{"formula": "SnMnAg2S4", "sg": "I-42m, #121", "xc": "DFT (PBEsol)", "remark": "doubtful: the gap is so narrow that the bands may be inverted", "electron effective mass [m_e]": 0.11}
{"formula": "SrBa2O3", "sg": "Cmcm, #63", "xc": "mBEEF", "remark": "doubtful", "electron effective mass [m_e]": 0.66}
{"formula": "ordered In0.25Al0.75As0.5Sb0.25P0.25", "sg": "Pm, #6", "xc": "DFT (r2SCAN)", "electron effective mass [m_e]": 0.15}
{"formula": "Hg2AgI5", "sg": "P1, #1", "xc": "r2SCAN+D3(BJ)-ATM", "electron effective mass [m_e]": 0.40}
{"formula": "KBeSb", "sg": "P63/mmc", "xc": "DFT (r2SCAN)", "electron effective mass [m_e]": 0.49}
{"formula": "PTaO4", "sg": "Cm", "xc": "vdW-DF-cx", "electron effective mass [m_e]": 0.68}
{"formula": "InCsBr2", "sg": "R-3m, #166", "xc": "DFT-LDA", "electron effective mass [m_e]": 0.45}
{"formula": "BiRhYLi", "sg": "F-43m, #216", "xc": "DFT-LDA", "electron effective mass [m_e]": 0.60}
{"formula": "Sr3CaO4", "sg": "P-43m", "xc": "DFT (PBEsol)", "electron effective mass [m_e]": 0.40}
{"formula": "TaSc2AsO8", "sg": "Cmmm, #65", "xc": "HISS", "electron effective mass [m_e]": 0.78}
{"formula": "ordered Cd0.2Zn0.8S0.2Te0.8", "sg": "I-4, #82", "xc": "LDA+U", "electron effective mass [m_e]": 0.10}
{"formula": "BiCsTe2", "sg": "R-3m, #166", "xc": "DFT-LDA", "electron effective mass [m_e]": 0.13}
{"formula": "TiSi4C5", "sg": "I-4m2, #119", "xc": "DFT (r2SCAN)", "remark": "doubtful", "electron effective mass [m_e]": 1.67}
{"formula": "AuCNS", "sg": "R3m, #160", "xc": "DFT-LDA", "electron effective mass [m_e]": 0.48}
{"formula": "ordered Ge0.5Si0.5S2", "sg": "I-4, #82", "xc": "mTASK", "electron effective mass [m_e]": 0.97}
{"formula": "KRb5O2Te", "sg": "P4/mmm, #123", "xc": "HISS", "electron effective mass [m_e]": 0.55}